First-principles data

Formula, Symmetry, System, Functional, Remark, Result, lab value
Al2BaZn3, "Pnma, no. 62", -, DFT-LDA, -, shear modulus 25 GPa; Young's modulus 65 GPa, -
VN, P63/mmc, (20-21) surface, r2SCAN meta-GGA, -, work function 3.88 eV, VN (Fm-3m): work function = 3.56 eV
As8CaCo3O16, "P-4n2, no. 118", -, r²SCAN+U, -, density 4.29 g/cm³; energy above competing phases 30 meV/atom, -
BiO4Sc, "Pca21, no. 29", -, r²SCAN+rVV10, -, calculated least direct gap 1.57 eV, -
Ba7Hf8KN16, "R-3m, no. 166", -, r2SCAN meta-GGA, -, shear modulus 90 GPa; Young's modulus 225 GPa, -
CsInLa4Te4, "P2/m, no. 10", -, r²SCAN+rVV10, -, energy above competing phases 50 meV/atom; states at Fermi level 0.24 per eV per atom, -
ordered Ge0.0625Si0.9375C, "P3m1, no. 156", -, HSE06+D3, -, volume 10.2 Å³/atom, -
In2S2Se, "Fddd, no. 70", -, HSE06 hybrid DFT, -, calculated least direct gap 1.16 eV; calculated band gap with spin-orbit coupling 1.12 eV, -
(001) HfLi8Te12Th3 surface, "C2, no. 5", -, r2SCAN meta-GGA, -, surface energy 0.34 J/m2, -
(011) MnPPd15S15 surface, "P1, no. 1", -, r2SCAN meta-GGA, -, surface energy 1.00 J/m2, -
K2Ti3Sb2Te2, P-3m1, -, r²SCAN+rVV10, the magnetic order is undecided, largest atomic moment 0.66 μB; magnetisation 0.05 T; size of the spin polarisation at Fermi level 51 %; lead of parallel spins over the best other order 0.0 meV per magnetic atom, -
Bi3Mg4Na4Rh, "C2/m, no. 12", -, r2SCAN meta-GGA, -, volume 27.0 Å³/atom, -
(10-14) AlB4Nb2Sc surface, "P63/mmc, no. 194", -, r2SCAN meta-GGA, -, surface energy 2.83 J/m2, -
(110) O4Pb3 surface, "Pbam, no. 55", -, "DD-RSH-CAM, as a correction to r²SCAN", -, electron affinity by DD-RSH-CAM 3.45 eV; ionisation energy by DD-RSH-CAM at the most stable face 5.99 eV, -
(10-1) CaHf2O6Sr surface, "P21/m, no. 11", -, r²SCAN+rVV10, -, surface energy 1.55 J/m2, -
K3TaO4, Pnma, -, r²SCAN+rVV10, -, formation energy -2.48 eV/atom, -
Sb4Se14W7, "P-3, no. 147", -, r²SCAN+D4, -, calculated band gap 0.66 eV, -
(010) C2N4Sn surface, "Pbcn, no. 60", -, r²SCAN+rVV10, -, ionization energy 7.29 eV, -
Be4Ca3F2P4, "I4/mmm, no. 139", carriers: holes, HSE06 hybrid DFT, or more, "hole mass in HSE06, in the heaviest direction 50 mₑ", -
AlCuGaO4, "P4122, no. 91", -, r²SCAN+U, -, volume 9.8 Å³/atom, -
Cs2Mn4Se5, "I4/m, no. 87", -, r²SCAN+rVV10, -, largest atomic moment 4.12 μB; magnetisation 0.00 T; lead of parallel spins over the best other order -271 meV per magnetic atom, -
Pt8AlSnGe6, Pm, "(011) surface, slab: large", RPBE, -, adsorption energy of O by RPBE 0.56 eV; adsorption energy of CO by RPBE -0.72 eV; adsorption energy of O less that of CO by RPBE 1.29 eV, -
AgAl23Sn12Te12, "P1, no. 1", "gap: own, wavelength: 1550, thickness: 500", "r²SCAN with independent particles and HSEsol's gap, at long wavelengths", -, long-wave refractive index by independent particles 3.46; long-wave birefringence by independent particles 0.155, -
(001) Bi20Cu12KO24Se10Y2 surface, "Pmm2, no. 25", -, r2SCAN meta-GGA, "on the first side of (001), C next to Cu, O to Bi and Cu", barrier to splitting gaseous CO2 in r2SCAN 1.64 eV; energy of CO2's fragments side by side in r2SCAN 1.34 eV; transition-state energy for splitting CO2 in r2SCAN 1.64 eV, -
ordered Mg0.5Cd0.5S, "P-4m2, no. 115", -, r2SCAN meta-GGA, -, formation energy -1.23 eV/atom, -
P3SbSn2Zn2, "C2, no. 5", -, r²SCAN+rVV10, -, bulk modulus 68 GPa, -
GaTa4Te8, R3m, -, HSE06 hybrid DFT, -, calculated band gap 0.61 eV, -
(010) N4SiSnZn2 surface, "Pc, no. 7", -, r2SCAN meta-GGA, -, surface energy 1.84 J/m2, -
Cu2GaAlTe4, Pmn21, -, r2SCAN meta-GGA, -, bulk modulus 55 GPa, -
TaMoN2, P3m1, (11-20) surface, r2SCAN meta-GGA, -, surface energy 2.70 J/m2, -
TiCo6Al, Fm-3m, -, r2SCAN meta-GGA, -, calculated band gap 0.00 eV, -
NiPdSb2, P-3m1, "(10-10) surface, slab: large", r2SCAN meta-GGA, -, adsorption energy of H by r2SCAN -0.14 eV; adsorption energy of CO by r2SCAN -1.09 eV; adsorption energy of H less that of CO by r2SCAN 0.95 eV, -